Calculated properties

| crystal | space group | method | remark | result |
|---|---|---|---|---|
| Ce2AsO2 | No. 194 | r2SCAN | the magnetic order is undecided | maximum local moment m_max 0.56 μ_B; magnetisation μ0M 0.00 T; abs((N_↑ − N_↓)/(N_↑ + N_↓)) at EF 0.00 %; energy of the lowest non-ferromagnetic order relative to the ferromagnetic state -3 meV per magnetic atom |
| YAg8Mn7F48 | No. 1 | r²SCAN+U | the magnetic order is undecided | maximum local moment m_max 2.47 μ_B; magnetisation μ0M 0.17 T; abs((N_↑ − N_↓)/(N_↑ + N_↓)) at EF 100 %; energy of the lowest non-ferromagnetic order relative to the ferromagnetic state -14.6 meV per magnetic atom |
| FeMoO4Cl | No. 129 | r²SCAN+U+rVV10 | - | maximum local moment m_max 3.93 μ_B; magnetisation μ0M 0.00 T; energy of the lowest non-ferromagnetic order relative to the ferromagnetic state -38 meV per magnetic atom |
| Sr16CuHf7O32 | No. 10 | PBE0 | the magnetic order is undecided | maximum local moment m_max 0.63 μ_B; magnetisation μ0M 0.01 T |
| Ni8GaAl | No. 194 | r2SCAN | the magnetic order is undecided | maximum local moment m_max 0.84 μ_B; magnetisation μ0M 0.36 T; abs((N_↑ − N_↓)/(N_↑ + N_↓)) at EF 71 %; energy of the lowest non-ferromagnetic order relative to the ferromagnetic state 3 meV per magnetic atom |
| TaMn4Cu27 | No. 160 | r2SCAN | the magnetic order is undecided | maximum local moment m_max 3.34 μ_B; magnetisation μ0M 0.02 T; abs((N_↑ − N_↓)/(N_↑ + N_↓)) at EF 5 %; energy of the lowest non-ferromagnetic order relative to the ferromagnetic state -200 meV per magnetic atom |
| Cs2AuH2 | No. 128 | r²SCAN+rVV10 | the magnetic order is undecided | maximum local moment m_max 0.02 μ_B; magnetisation μ0M 0.03 T; abs((N_↑ − N_↓)/(N_↑ + N_↓)) at EF 27 % |
| Pr12N7F2 | C2/m | r2SCAN | 4f moments left out | maximum local moment m_max 0.10 μ_B; magnetisation μ0M 0.08 T; abs((N_↑ − N_↓)/(N_↑ + N_↓)) at EF 7 % |
| Tl7RuP8O16F16 | C2/m | r²SCAN+rVV10 | - | maximum local moment m_max 0.68 μ_B; magnetisation μ0M 0.02 T |
| FeSbO4 | I41md | HSE06 | - | maximum local moment m_max 4.04 μ_B; magnetisation μ0M 0.00 T; energy of the lowest non-ferromagnetic order relative to the ferromagnetic state -94 meV per magnetic atom |
| LaNi5 | P6/mmm | LDA | - | maximum local moment m_max 0.08 μ_B; magnetisation μ0M 0.04 T; abs((N_↑ − N_↓)/(N_↑ + N_↓)) at EF 3 % |
| MgMn2Si4O12 | No. 2 | r²SCAN+U+rVV10 | - | maximum local moment m_max 3.28 μ_B; magnetisation μ0M 0.00 T; energy of the lowest non-ferromagnetic order relative to the ferromagnetic state -49 meV per magnetic atom |
| Ba4Sr5Mn8TiO27 | No. 166 | r2SCAN | - | maximum local moment m_max 2.40 μ_B; magnetisation μ0M 0.00 T; energy of the lowest non-ferromagnetic order relative to the ferromagnetic state -121 meV per magnetic atom |
| GdWO4Cl | C2/m | r2SCAN | the magnetic order is undecided | maximum local moment m_max 6.88 μ_B; magnetisation μ0M 0.00 T; energy of the lowest non-ferromagnetic order relative to the ferromagnetic state 0.0 meV per magnetic atom |
| 1T-VS2 | - | r²SCAN+D4 | the magnetic order is undecided | maximum local moment m_max 1.05 μ_B; magnetisation μ0M 0.22 T; abs((N_↑ − N_↓)/(N_↑ + N_↓)) at EF 69 %; energy of the lowest non-ferromagnetic order relative to the ferromagnetic state 3 meV per magnetic atom |
| Cu21W11Se4S40 | No. 5 | r2SCAN | the magnetic order is undecided | maximum local moment m_max 0.06 μ_B; magnetisation μ0M 0.01 T; abs((N_↑ − N_↓)/(N_↑ + N_↓)) at EF 35 % |
| NiFeTi2O6 | No. 1 | r²SCAN+U | - | maximum local moment m_max 3.40 μ_B; magnetisation μ0M 0.00 T; energy of the lowest non-ferromagnetic order relative to the ferromagnetic state -2 meV per magnetic atom |
| RbSr3Cu11CoO16 | No. 8 | HSE06 | - | maximum local moment m_max 1.72 μ_B; magnetisation μ0M 0.08 T |
| Ni2VPb | No. 59 | r2SCAN | - | maximum local moment m_max 1.28 μ_B; magnetisation μ0M 0.00 T; abs((N_↑ − N_↓)/(N_↑ + N_↓)) at EF 0.00 %; energy of the lowest non-ferromagnetic order relative to the ferromagnetic state -41.3 meV per magnetic atom |
| Ca2Zr4Ru3O2 | I4/mmm | r2SCAN | - | maximum local moment m_max 0.28 μ_B; magnetisation μ0M 0.00 T; abs((N_↑ − N_↓)/(N_↑ + N_↓)) at EF 0.00 %; energy of the lowest non-ferromagnetic order relative to the ferromagnetic state -4 meV per magnetic atom |
| CaFe3O(PO4)3 | No. 11 | r²SCAN+U | the magnetic order is undecided | maximum local moment m_max 4.02 μ_B; magnetisation μ0M 0.24 T; energy of the lowest non-ferromagnetic order relative to the ferromagnetic state -72 meV per magnetic atom |
| Pd3Cl8 | No. 166 | r2SCAN | - | maximum local moment m_max 0.74 μ_B; magnetisation μ0M 0.00 T; abs((N_↑ − N_↓)/(N_↑ + N_↓)) at EF 0.00 %; energy of the lowest non-ferromagnetic order relative to the ferromagnetic state -6.5 meV per magnetic atom |
| Hf3Pd2Te | I4/mmm | r2SCAN | the magnetic order is undecided | maximum local moment m_max 0.31 μ_B; magnetisation μ0M 0.00 T; abs((N_↑ − N_↓)/(N_↑ + N_↓)) at EF 0.00 %; energy of the lowest non-ferromagnetic order relative to the ferromagnetic state -11 meV per magnetic atom |
| Cu2Sc2O5 | No. 33 | r2SCAN | - | maximum local moment m_max 0.64 μ_B; magnetisation μ0M 0.00 T; energy of the lowest non-ferromagnetic order relative to the ferromagnetic state -2 meV per magnetic atom |